Computed values

h-boron nitride, Mg–Mg defect pair (Mg$_{B}$–Mg$_{B}$), at the measured lattice, charge -2, atom: Mg with 3 N at 1.88 to 2.00 Å, part of the defect; r2SCAN; Bader charge of Mg (ground state): 1.62 e
HZO (space group Pc), Mg substituting for Hf (Mg$_{Hf}$), polar orthorhombic phase, Hf and Zr in alternate (001) planes, charge -2, C1 symmetry; RPBE at r²SCAN's lattice; mean distance from Mg to 3 O neighbours (for the defect's Mg): 2.112 Å
RuCp2 adsorbed on amorphous Ta2O5 with 4.7 OH per nm², coverage 0.79 per nm², intact; rev-vdW-DF2//r²SCAN+rVV10 (remark: not checked against measurements; one small patch, and a learned potential made the glass; the surface is metastable, as it has a lower form); adsorption energy (negative if bound): -0.94 eV
fluorinated wurtzite-phase ZnO(10$\bar{1}$0) carrying 11.9 F/nm², surface Zn atom (bonded to O and 2 F, and to O of the adsorbate; 0.3 Å below the adsorbate-free surface's top heavy atom) beside intact adsorbed acetylacetone (enol), coverage 0.75 per nm²; r²SCAN ΔSCF on r²SCAN+rVV10 geometries (remark: its lab check passed, but had no case like this; the surface is metastable, as it has a lower form; at best metastable, as a reacted form is lower; a bond of the surface opens); core-level Zn 2p3/2 binding-energy shift (relative to the substrate's own line): 0.58 eV; initial-state part of the Zn 2p3/2 shift (relative to the substrate's own line): -0.18 eV; final-state (screening) part of the Zn 2p3/2 shift (relative to the substrate's own line): 0.76 eV
hydrogen interstitial defect in amorphous In-Ga-Sn oxide of metal composition In:Ga:Sn = 4:1:1, mean over sites; r2SCAN (remark: a learned potential made the glass; not checked against measurements; some of its traps are shallow in r2SCAN, and may ionise in a larger cell); energy as a hydroxyl beside two trapped electrons less that as a hydride (charge -1): -0.64 eV
gaseous RhCp(CO)(py), name: carbonyl(cyclopentadienyl)(pyridine)rhodium; G0W0@ωB97X-D3(BJ)//ωB97X-D3(BJ) (remark: not checked against measurements); binding energy of occupied level 13 (counted from the highest, with levels of like energy grouped): 14.4 eV; binding energy of occupied level 14 (counted from the highest, with levels of like energy grouped): 14.6 eV; binding energy of occupied level 15 (counted from the highest, with levels of like energy grouped): 15.0 eV; binding energy of occupied level 16 (counted from the highest, with levels of like energy grouped): 15.4 eV; binding energy of occupied level 17 (counted from the highest, with levels of like energy grouped): 16.7 eV; binding energy of occupied level 18 (counted from the highest, with levels of like energy grouped): 16.8 eV
F-modified H-Si(110) (originally one H on each top Si, 9.6 F/nm² in place of H), recoil ejection of SiF from the surface, kick along the outward normal to the group SiF as a whole, which has 3 Si-Si bonds to the surface and whose Si lies 1.34 Å below the highest atom, 1.25 nm² cell at 0 K, one trajectory after a recoil of 8.71 eV; r²SCAN molecular dynamics; gain in potential energy (at 109.71 fs): 7.10 eV; gain in potential energy (at 142.41 fs): 6.90 eV
zincblende gallium phosphide, Sn substituting for P (Sn$_{P}$), charge 0, spin 1/2, about C1 symmetry, nucleus: Ga with 3 P at 2.33 to 2.34 Å and 1 Sn at 2.66 Å, 2.66 Å from the atom with the most spin; DD-PBE0 on HSE06 geometries (remark: the isotropic part lacks core polarization); isotropic ⁶⁹Ga hyperfine coupling a: 94.8 MHz; axial ⁶⁹Ga hyperfine coupling b (A∥ = a + 2b): 54.2 MHz
tetragonal Al$_{2}$SbAs (space group P$\bar{4}$m2), Si substituting for Sb (Si$_{Sb}$), an ordered alloy; r²SCAN+rVV10 with HSE06 band edges (remark: this method missed its lab check); highest stable charge: 0.00 e; lowest stable charge: -1 e
amorphous oxide with a metal composition of In:Ga:Zn = 1:3:6, metal with a share of the trapped electrons at interstitial H (charge -1; with two electrons trapped on metals); HSE06 ΔSCF on r²SCAN geometries (remark: not checked against measurements; a learned potential made the glass; without the cell's charged background, about 0.2 eV higher per unit of positive charge; some sites may ionize in a larger cell; most sites include a lasting rearrangement of the glass; most sites are probably less stable than at charge +1); core-level Zn 2p binding-energy shift (relative to its element's mean in the defect-free film, lowest of 29 sites where that is Zn): -1.30 eV; core-level Zn 2p binding-energy shift (relative to its element's mean in the defect-free film, highest of 29 sites where that is Zn): 0.41 eV
cubic zirconium nitride (space group Fm$\bar{3}$m), Be substituting for Zr (Be$_{Zr}$); r2SCAN; Bader charge of Be: 1.72 e; magnetic moment of Be: 0 μB; relaxation volume: -3.9 Å³; shortest Be-N distance: 1.77 Å
β-Si$_{3}$N$_{4}$(0001) surface with 6.0 NH$_{2}$ and 6.0 NH groups per nm², O atom (in a molecule with no bond to the surface; bonded to C; one of 6 alike) of intact adsorbed dicobalt hexacarbonyl tert-butylacetylene, coverage 0.67 per nm²; PBEsol ΔSCF on r²SCAN+rVV10 geometries (remark: its lab check passed, but had no case like this; less sure, as electrons probably drifted into a level that the hole pulls down); core-level O 1s binding energy (from the vacuum level of the adsorbate-free surface, calibrated to one measured line): 538.50 eV